Calculated properties

- SrZrO3 [Imma]: MS2 (remark: doubtful: it includes the strain energy of another functional's geometry) formation energy from the elements -3.49 eV per atom; vs measured: SrZrO3 (Pnma): formation enthalpy -1767.3 kJ/mol (298 K)
- TiTaSi4 [F222]: r2SCAN meta-GGA DOS near E$_F$ (about ±0.4 eV) 0.266 states/eV per atom
- Mo$_6$C$_5$ [C2/m, #12], (110) facet, film thickness 8.9 Å: MACE-MPA-0 (machine-learned potential) E$_{surf}$ 2.31 J m-2
- ordered Ga$_{0.5}$Al$_{0.5}$As [Pmn2$_1$, #31], Zn incorporated on the Ga sublattice, 1/8 substitution: PET-MAD-S 1.6+D3(BJ) (machine-learned potential) substitutional energy 0.53 eV
- tetragonal PbTiO$_3$ [P4mm, #99], Nb incorporated on the Ti sublattice, 1-in-8 doping, with +2% equibiaxial strain parallel to (001): r2SCAN meta-GGA theoretical widest band gap in the vicinity of the Fermi level 2.199 eV, theoretical gap between the highest occupied and lowest unoccupied levels 0.000 eV
- Ni$_2$CuZn [Fm$\bar{3}$m, #225]: GGA-PBEsol (remark: doubtful) DOS near E$_F$ (about ±0.2 eV) 0.281 states/eV per atom
- vacancy-ordered double perovskite Rb$_2$PdCl$_6$ [Fm$\bar{3}$m, #225], (111) facet, film thickness 17.1 Å: HSEsol electron affinity 5.28 eV
- ordered W$_{0.5}$Mo$_{0.5}$N [P6$_3$/mmc, #194], O incorporated on the N sublattice, 1/16 substitution: GGA-PBEsol lattice parameter a 2.839 Å, cell parameter along the c axis 11.40 Å, average distance from the impurity site to the 6 nearest atoms 2.228 Å, ΔV$_{atom}$/V$_{atom}$ 0.425 %
- ordered Na$_{0.5}$Li$_{0.5}$O$_4$Cl [Amm2, #38]: GW (G₀W₀@PBE) theoretical band gap E$_g$ 9.08 eV
- CdI2-type FeCl$_2$, 2D slab, 3 monolayers: rev-vdW-DF2 mean distance to the closest neighbouring atom 2.450 Å, vertical distance between the top and bottom atoms 14.57 Å, average spacing between neighboring layers 5.872 Å
- Hf$_5$ZrCN$_5$ [Cm, #8]: PET-MAD-S 1.6 (machine-learned potential) formation energy from the elements -1.83 eV per atom
- ordered Li$_2$TiSi$_{0.5}$Ge$_{0.5}$O$_5$ [P$\bar{4}$m2, #115]: GGA-PBEsol largest normal-mode wavenumber at the simulation cell's Brillouin-zone center 935.0 cm⁻¹, harmonic mean of the directional hole effective masses 1.518 m₀